crystal  system  method  remark  free carriers per dopant in the host bands
BP:O (F-43m, N_O = 6.7×10²⁰ cm⁻³, 1.56% of P sites)  periodic array of neutral dopants, at the undoped r2SCAN lattice, site symmetry 3m, no spin-orbit coupling  LAK on r²SCAN geometries  not checked against measurements; one dopant per cell can't show mixed charge states  0.00